Formula; Space group; System; Functional; Remark; Result
cubic BaPbO3; -; -; r2SCAN+rVV10; -; density of states within about 0.4 eV of the Fermi level 0.285 states/eV per atom
Ti3Zn; Pm-3m; -; r2SCAN; -; density of states within about 0.4 eV of the Fermi level 1.119 states/eV per atom
Ti2AgAu; P2/m; superlattice period 4 + 4; v2-sregTM; -; "density of states within about 0.4 eV of the Fermi level 0.882 states/eV per atom; spin polarisation near the Fermi level 18.40 %; largest spin moment on one atom 0.850 μB"
ordered Ag2In0.5Ga0.5; C2/m; superlattice period 2 + 2; HSE06; doubtful: the k-mesh, or the interpolation on it, may be too coarse; density of states within about 0.4 eV of the Fermi level 0.254 states/eV per atom